First-principles data

TaMoSi2N5 in R3m by DFT-r2SCAN -> ρ<sub>calc</sub> 7.03 g cm⁻³, cohesive energy per atom 6.29 eV per atom, D(E<sub>F</sub>) 0.043 per eV per atom
Ge<sub>2</sub>KLa<sub>4</sub>NaTe<sub>3</sub> in P3m1 by DFT-r2SCAN -> ρ<sub>calc</sub> 5.05 g cm⁻³, cohesive energy per atom 4.26 eV per atom
Al<sub>3</sub>S<sub>6</sub>Y in P4/ncc by DFT-r2SCAN -> ρ<sub>calc</sub> 2.63 g cm⁻³, energy relative to competing phases 47 meV atom⁻¹, cohesive energy per atom 4.76 eV per atom
BaS<sub>4</sub>Se<sub>3</sub> in P3 by DFT-PBEsol -> ρ<sub>calc</sub> 3.90 g cm⁻³, energy relative to competing phases 69 meV atom⁻¹
Ba<sub>3</sub>GeO<sub>4</sub> in P-4 by DFT-r2SCAN -> ρ<sub>calc</sub> 5.74 g cm⁻³, energy relative to competing phases 62 meV atom⁻¹, cohesive energy per atom 5.19 eV per atom
Al1 Mg1 Na3 O6 Sn1 in No. 5 by DFT-r2SCAN -> ρ<sub>calc</sub> 4.35 g cm⁻³, energy relative to competing phases 27 meV atom⁻¹, cohesive energy per atom 4.77 eV per atom
Zr2Se3 in C2/m by r²SCAN+rVV10 -> ρ<sub>calc</sub> 6.09 g cm⁻³, energy relative to competing phases 11 meV atom⁻¹, cohesive energy per atom 5.60 eV per atom, D(E<sub>F</sub>) 0.49 per eV per atom
HfTi5C3 in C2/m by DFT-r2SCAN -> ρ<sub>calc</sub> 6.11 g cm⁻³, energy relative to competing phases 55 meV atom⁻¹, cohesive energy per atom 6.55 eV per atom, D(E<sub>F</sub>) 0.60 per eV per atom
N<sub>50</sub>Nb<sub>29</sub> in Amm2 by DFT-r2SCAN -> ρ<sub>calc</sub> 5.47 g cm⁻³, energy relative to competing phases 130 meV atom⁻¹, cohesive energy per atom 6.30 eV per atom, D(E<sub>F</sub>) 0.24 per eV per atom
AgAsHfO in P4/nmm by DFT-r2SCAN -> ρ<sub>calc</sub> 9.95 g cm⁻³, energy relative to competing phases 209 meV atom⁻¹, cohesive energy per atom 5.27 eV per atom
Cu<sub>4</sub>V<sub>3</sub> in Fmmm by DFT-PBEsol -> ρ<sub>calc</sub> 8.03 g cm⁻³, energy relative to competing phases 18 meV atom⁻¹, D(E<sub>F</sub>) 0.60 per eV per atom
I<sub>3</sub>K in Cmcm by r²SCAN+rVV10 -> ρ<sub>calc</sub> 4.01 g cm⁻³, cohesive energy per atom 2.13 eV per atom
Na8Au2Te5Cl30 in P-1 by r²SCAN+rVV10 -> ρ<sub>calc</sub> 3.17 g cm⁻³, energy relative to competing phases 33 meV atom⁻¹
AlFe<sub>2</sub>RuSc<sub>2</sub> in Cmcm by DFT-r2SCAN -> ρ<sub>calc</sub> 5.82 g cm⁻³, energy relative to competing phases 27 meV atom⁻¹, cohesive energy per atom 4.95 eV per atom, D(E<sub>F</sub>) 0.61 per eV per atom
Pd<sub>16</sub>Si<sub>7</sub>Ta<sub>6</sub> in Fm-3m by DFT-r2SCAN -> ρ<sub>calc</sub> 11.58 g cm⁻³, energy relative to competing phases 158 meV atom⁻¹, cohesive energy per atom 5.50 eV per atom, D(E<sub>F</sub>) 0.58 per eV per atom
normal spinel Ga<sub>2</sub>MgO<sub>4</sub> by DFT-r2SCAN -> ρ<sub>calc</sub> 5.22 g cm⁻³, energy relative to competing phases 20 meV atom⁻¹, cohesive energy per atom 5.05 eV per atom [lab value: density = 5.298 g/cm³ (spinel, X-ray density)]